Simulation summary

r²SCAN predicts that VNi2Pd6 in #12 has an elastic stiffness constant C11 of 268 GPa, an elastic stiffness constant C12 of 148 GPa, an elastic stiffness constant C13 of 113 GPa, an elastic stiffness constant C22 of 230 GPa, an elastic stiffness constant C23 of 146 GPa and an elastic stiffness constant C33 of 284 GPa.
r2SCAN+U gives Mn2V2O7 in #14 an elastic stiffness constant C46 of -0.2 GPa.
r²SCAN predicts that Sr2ZnGa3Ge4 in P-4m2 has an elastic stiffness constant C11 of 89.5 GPa, an elastic stiffness constant C12 of 64.6 GPa, an elastic stiffness constant C13 of 31.7 GPa, an elastic stiffness constant C33 of 114 GPa, an elastic stiffness constant C44 of 40.4 GPa and an elastic stiffness constant C66 of 19.1 GPa.
r2SCAN+U gives Mg2InWO6 in #1 an elastic stiffness constant C11 of 292 GPa, an elastic stiffness constant C12 of 131 GPa, an elastic stiffness constant C13 of 102 GPa, an elastic stiffness constant C22 of 274 GPa, an elastic stiffness constant C23 of 112 GPa and an elastic stiffness constant C33 of 258 GPa.